Mn2Sb (P4/nmm), (100) surface, 7.7 Å film; PBE (remark: not the ground state); vacuum work function 4.22 eV
AuAg (P-6m2), (11-20) surface, d_slab = 7.2 Å; PBEsol; vacuum work function 4.80 eV